At the r2SCAN+rVV10 on rescaled PBEsol geometries level, adsorbed atomic O on the (100) surface of Cu [Fm-3m] (unreconstructed, with the step along [011], on the vicinal (9 -1 1) surface with terraces 11.4 Å wide, one O per 7.6 Å of step, with O at the step, bonded to 2 Cu of the step's edge and 2 Cu of the terrace) (remark: not checked against measurements; sensitive to the k-mesh) shows an energy relative to its best terrace site of 0.00 eV.
At the LAK on r2SCAN geometries level, an O atom (neighbours Ga at 1.96 Å (which has 5 O), In at 2.07 Å (5 O), In at 2.12 Å (4 O); H at 2.26 Å; 2.26 Å from the defect) at interstitial H (charge 0; as H on metal; nearest metals Zn at 1.8 Å, Zn at 1.8 Å, In at 2.7 Å, Ga at 2.9 Å and In at 3.1 Å) in amorphous InGaZnO4 with a low mass density of 4.75 g cm⁻³ (remark: a learned potential made the glass; the structure isn't a minimum in HSE06; this form is never the stable one in HSE06) shows a net s spin on the atom (in its PAW sphere) of 0.004 electrons and a net p spin on the atom (in its PAW sphere) of 0.105 electrons.
At the RPBE//rev-vdW-DF2 level, the reaction P2* → 2 P* on Si-terminated PtSi(011) (axes b < a < c) shows an activation barrier from the adsorbed reactant of 0.79 eV.
At the r2SCAN+rVV10 level, the reaction Mo(CO)6 → Mo(CO)5* + CO* at a full inhibitor layer of 1,2,4-triazole (bound by triazole → C2H3N3*; 2.7 per nm²), less one molecule per cell, on bare W(110) (1.48 nm² cell) (remark: an unconfirmed saddle) shows a reacting Mo-C distance at the transition state of 3.07 Å, a reacting Mo-W distance at the transition state of 3.22 Å and a reacting C-W distance at the transition state of 1.98 Å.
At the optB88-vdW//rev-vdW-DF2 level, CH2CH* dissociation to C2H2* + H* at the (211) surface of iridium (remark: the same calculation in rev-vdW-DF2 missed its lab check) shows an activation barrier from the adsorbed reactant of 0.73 eV.
According to r2SCAN on r2SCAN+rVV10 geometries, the adsorbed product of the step O-H* + Zr(NEtMe)4 → O-Zr(NEtMe)3* + HNEtMe on α-cristobalite SiO2(101) surface with 4.9 single silanol groups per nm² (coverage 0.61 per nm²) (remark: the product may have lower forms) has a shift of the vacuum level by the adsorbate (relative to the adsorbate-free surface) of -0.47 eV.
At the rev-vdW-DF2 level, the reaction HCOOH* → HCO* + OH* on Ru(0001) precovered with 1.3 PhEt per nm² (1.59 nm² cell, PhEt: ethylbenzene) shows a C-O distance in the transition state (breaking bond) of 1.93 Å, a magnitude of the transition state's imaginary frequency (rigid slab) of 285 cm-1, a net Bader charge on the adsorbate in the transition state of -0.81 e and a zero-point correction to the forward barrier of -0.05 eV.
At the optB88-vdW//rev-vdW-DF2 level, the surface reaction CH3N(CH2)CH2CN(CH)CH3_ads → CH3N(CH)CH2CN(CH)CH3_ads + H_ads on CoAl(110), Al/Co termination (remark: the same calculation in rev-vdW-DF2 missed its lab check) shows an activation barrier from the adsorbed reactant of 0.60 eV.
At the r2SCAN+rVV10 level, the reaction Si-H* + AlMe3 → Si-AlMe2* + CH4 (ligand exchange on a hydrogen-ended surface) on H-terminated Si(111) (one H per surface Si atom) (1.15 nm² cell) shows a change in the cell's outward dipole (at the transition state, from the surface before the step) of 0.16 e Å, a Hirshfeld charge of the reacting Si atom (at the transition state) of 0.01 e, a Hirshfeld charge of the reacting H atom (at the transition state) of -0.01 e, a Hirshfeld charge of the reacting Al atom (at the transition state) of 0.41 e, a Hirshfeld charge of the reacting C atom (at the transition state) of -0.19 e and a change in the cell's outward dipole (after the step, with any gaseous product gone, from the surface before the step) of 0.17 e Å.
At the r2SCAN+rVV10 level, the reaction O-H* + AlMe2(OiPr) → O-AlMe(OiPr)* + CH4 (first ligand exchange) on La2O3 (0001) (hexagonal, hydroxylated, 10.0 OH/nm²) (1.20 nm² cell) (remark: not checked against measurements) shows an adsorption energy before reaction (negative if bound) of -2.96 eV, a reaction energy (from the separated reactants to the separated products) of -3.65 eV, a reaction energy (from the separated reactants to the separated products, at the best site found) of -3.84 eV, a reaction energy (from the separated reactants to the adsorbed products, before desorption) of -3.89 eV and a desorption energy of the gaseous product of 0.24 eV.
At the PBEsol on HSE06 geometries level, Mg on Hf's site next to N on O's site in monoclinic HfO2 [P21/c] (charge +2, spin 1/2, on the O site with 3 Hf at a mean 2.08 Å, about C1 symmetry, nucleus: Hf with 6 O at 2.00 to 2.26 Å and 1 N at 2.61 Å, 2.61 Å from the atom with the most spin) (remark: the isotropic part lacks core polarization) shows an isotropic ¹⁷⁷Hf hyperfine coupling a of -7.79 MHz and an axial ¹⁷⁷Hf hyperfine coupling b (A∥ = a + 2b) of 2.90 MHz.
According to r2SCAN+rVV10, an In atom (bonded to 3 N) of gaseous tris(dimethylamido)indium (In(NMe2)3) (isolated molecule) has a bond length In-N of 2.04 Å.
At the rev-vdW-DF2//r2SCAN+rVV10 level, the reaction HBr(g) → HBr(surface, split or whole) on initially clean m-ZrO2(-111) with an adsorbed HBr density of 10.5 × 10¹⁴ cm⁻² (1.33 nm² cell) (remark: not checked against measurements; a rebuilt layer, which a real surface needn't reach) shows a mean reaction energy (from zero up to this coverage) of -0.84 eV and a mean reaction energy (from 6.8 per nm² up to this coverage) of -0.09 eV.
According to r2SCAN + transition-state theory, an O vacancy in amorphous In-Ga-Zn oxide (In:Ga:Zn = 3:1:1) (168-atom sample no. 6) (remark: a learned potential made the glass; not checked against measurements; the highest saddle's energy is only estimated) has a log10 of the defect's diffusivity in cm²/s (charge +2, at 100 °C) of -19.7, a log10 of the defect's diffusivity in cm²/s (charge +2, at 200 °C) of -15.5, a log10 of the defect's diffusivity in cm²/s (charge +2, at 300 °C) of -13.0 and a log10 of the defect's diffusivity in cm²/s (charge +2, at 400 °C) of -11.3.
At the DD-PBE0 level, a water interstitial (H2O or 2 OH) in amorphous In-Ga-Zn oxide of atomic ratio In:Ga:Zn = 1:2:1 (at a site beside a void where it rests at charge 0 as two hydroxyls, with O bonded to Zn at 2.02 Å, Ga at 2.05 Å, Ga at 2.05 Å, and O bonded to Zn at 2.03 Å, In at 2.12 Å) (remark: a learned potential made the glass; not checked against measurements, and a related check on crystals missed; one site in one model) shows an energy as two hydroxyls less that as the whole molecule of -0.47 eV.
At the HSE06 (relaxed in HSE06) level, Cl on O's site in amorphous Ga-Zn oxide (Ga:Zn = 1:1) (at an O site originally bonded to Ga at 1.79 Å, Zn at 1.90 Å, Zn at 1.95 Å) (remark: a learned potential made the glass; not checked against measurements; one site in one model) shows a reaction energy of filling the O vacancy (negative if favourable) (from ½Cl2, charge 0 when empty and +1 when filled, Fermi level at the conduction band minimum) of -1.14 eV and a reaction energy of filling the O vacancy (negative if favourable) (from ½Cl2, charge +2 when empty and +1 when filled, Fermi level at the conduction band minimum) of -2.98 eV.
At the optB88-vdW//rev-vdW-DF2 level, the reaction 2 NiCp2(g) + 3/2 SiH3Cl(g) → Ni2Si(s) + 4 CpH(g) + 1/2 SiHCl3(g) (remark: this method missed its lab check, putting depositions too far uphill) shows an electronic reaction energy of -3.50 eV, a reaction free energy with each gas at 1 bar (200 °C) of -3.94 eV, a reaction free energy with each gas at 1 bar (300 °C) of -4.08 eV and a reaction free energy with each gas at 1 bar (400 °C) of -4.20 eV.
According to HSE06, a vacancy of O next to interstitial H in Si2N2O [Cmc21] (in its lowest form at each charge) (remark: not checked against measurements) has a relaxation volume (charge -2, Fermi level at the valence band top) of 0.7 Å³ and a relaxation volume (charge -2, Fermi level at the conduction band bottom) of -17.9 Å³.
At the HSE06 on r2SCAN+rVV10 geometries level, layered hexagonal (held flat) AlN with Ca on 16.7% of the cation sites and V on 8.33% of the cation sites (stress-free, one quasi-random Al36Ca8V4N48 cell) (remark: not checked against measurements) shows an energy relative to the wurtzite phase of 238.5 meV per formula unit.
At the ωB97M-V/SMD//B3LYP-D4 level, OH⁻-mediated Ga–As bond scission in the GaAs model cluster Ga(OH)2(H2O)-AsH2 in water (6 further explicit waters, etchant at 1 mol/L, hydrolysis) (remark: this method missed its lab check; no saddle was found, so a constrained structure stands in for it; includes the metal's uptake of water; the metal may hold too few waters) shows a Gibbs energy of the first transition state relative to the separated reactants (Ga-As breaks, 25 °C) of 22.1 kJ/mol.
At the HSE06 on r2SCAN geometries level, an O atom (bonded to 2 In and 2 Zn; 2.99 Å from the defect) at an O vacancy holding one H (charge +1; as H on metal; the missing O was bonded to 1 In, 1 Ga and 1 Zn; nearest metals Ga at 1.6 Å, Zn at 2.0 Å, In at 2.4 Å, Zn at 3.5 Å and Zn at 3.7 Å) in amorphous 2:1:2 indium-gallium-zinc oxide (remark: such values missed their lab check; a learned potential made the glass) shows a quadrupole coupling C_Q of ¹⁷O of -3.37 MHz.
At the dielectric-dependent range-separated hybrid r2SCAN level, Al substituting for Te in free-standing monolayer 2H-MoTe2 (remark: such values missed their lab check) shows a transition level above valence band (+1/0) of 0.17 eV, a transition level below conduction band (+1/0) of 1.73 eV, a transition level relative to the vacuum level (+1/0) of -5.23 eV, a transition level above valence band (0/-1) of 0.88 eV, a transition level below conduction band (0/-1) of 1.02 eV and a transition level relative to the vacuum level (0/-1) of -4.52 eV.
According to r2SCAN+rVV10, the reaction Y* + 3 F* + TMEDA(g) → Y vacancy + YF3(TMEDA)(g) (TMEDA = tetramethylethylenediamine) at a top Y atom (originally bonded to 8 F) on YF3(010) (1.66 nm² cell) (remark: not checked against measurements) has an overall reaction energy per atom removed of 4.23 eV.
At the RPBE//rev-vdW-DF2 level, the reaction MoH2Cp2* → MoH2(Cp)* + (Cp)* on Mo(110) precovered with 1.1 (Cp) per nm² (1.75 nm² cell) (remark: it may split as it lands; the barrier may be far too high, as the path may not begin at the reactant's lowest pose) shows an activation barrier from the adsorbed reactant of 0.29 eV.
According to harmonic transition-state theory on optB88-vdW//rev-vdW-DF2, the RuCl(a) → Ru(a) + Cl(a) dissociation step on the Al-terminated RuAl(100) facet (remark: the same calculation in rev-vdW-DF2 missed its lab check on barriers) has a log10 of the forward rate constant in s⁻¹ (200 °C) of 6.8, a log10 of the forward rate constant in s⁻¹ (300 °C) of 7.8, a log10 of the forward rate constant in s⁻¹ (400 °C) of 8.5 and a log10 of the backward rate constant in s⁻¹ (300 °C, per site at unit coverages) of 7.7.
At the r2SCAN level, a Zn atom (neighbours O at 1.89, 2.07 and 2.10 Å; nearest metal Ga at 2.79 Å; 1.72 Å from the defect) at an O vacancy (charge +1; the missing O was bonded to 1 Ga and 2 Zn; nearest metals Zn at 1.7 Å, Ga at 1.7 Å, Zn at 2.3 Å, Zn at 2.6 Å and Ga at 3.3 Å) in amorphous In-Ga-Zn oxide (In:Ga:Zn = 1:3:6) (remark: a learned potential made the glass; this form is never the stable one in HSE06) shows a net s spin on the atom (in its PAW sphere) of 0.044 electrons, a net p spin on the atom (in its PAW sphere) of 0.043 electrons and a net d spin on the atom (in its PAW sphere) of 0.011 electrons.
According to r2SCAN, interstitial C at the coincidence interface of tetragonal MoSi2(110) with bcc Ta(110) (one solute atom per 1.06 nm², matched at 3:7 surface cells, rotated by 24.7°, Ta strained by 1.4% and -3.1%) (remark: not checked against measurements; an idealized interface, with no sites tried inside the Ta; the conductor would break within itself first) has a free-surface segregation energy from an interstitial site in bulk MoSi2 (negative if bound) (solute on the Ta fracture surface) of -5.94 eV.
According to r2SCAN, Ir_i in amorphous Ru72B28 (relaxed from the largest voids, mean over sites) (remark: a learned potential made the glass) has a Bader charge of Ir (at rest) of -0.45 e, a Bader volume of Ir (at rest) of 15.8 Å³, a magnetic moment of Ir (at rest) of 0.0 μB and a distance from Ir to its nearest atom (at rest) of 2.12 Å.
At the r2SCAN-D4//ωB97X-D3(BJ) level, the gas-phase dissociative ionization e⁻ + TiCp(OMe)2 → TiCp(OMe)⁺ + OCH3 + 2 e⁻ (remark: not checked against measurements) shows a thermochemical threshold energy at 0 K of 10.34 eV.
At the LAK on r2SCAN geometries level, an In atom (bonded to 6 O; 3.68 Å from the defect) at interstitial H (charge +1; as a hydroxyl; nearest metals Zn at 2.4 Å, In at 2.6 Å, Ga at 2.6 Å, In at 2.8 Å and In at 3.1 Å) in amorphous In-Ga-Zn oxide (In:Ga:Zn = 5:1:3) (remark: such values missed their lab check, which had only other elements; a learned potential made the glass; the sign means little, as η is near 1) shows a quadrupole coupling C_Q of ¹¹⁵In of 116 MHz.
According to vdW-DF2, MoO2Cl2 adsorbed at the bare (110) facet of NiAl (coverage 1.08 per nm², intact) (remark: the same calculation in r2SCAN+rVV10 missed its lab check) has an adsorption energy (negative if bound) of -1.82 eV.
According to transition-state theory on rev-vdW-DF2//r2SCAN+rVV10 (no better than guessing on published processes), the initial uptake of bis(cyclopentadienyl)dimethylhafnium after the inhibitor acetylacetone (enol) (100 Pa; a full layer wherever it stays) on clean tungsten (110) versus OH-terminated amorphous SiO2 (4.1 OH/nm²) (precursor at 10 Pa) (remark: this method missed its lab check on sticking probabilities; first steps on ideal surfaces, not a film's selectivity; one patch of a glass that a learned potential made; the slab has a lower form; this approach missed its lab check on selectivity; uptake on W(110) is rough) has a log10 of the uptake rate on W(110) over that on SiO2 (150 °C) of -27.9, a log10 of the uptake rate on W(110) over that on SiO2 (250 °C) of -24.0 and a log10 of the uptake rate on W(110) over that on SiO2 (350 °C) of -21.2.